Computed values

HSE03 run on PtScGe(001) surface [Pnma], 11.1 Å film finished: WF = 3.5 eV